Calculations on B3As2Sb (space group Imm2) (uniaxial strain ε = +1.5% along [010]) with TM yield an E_strain of 2.706 meV per atom and a stress along the uniaxial loading direction (positive for tension) of 3.895 GPa.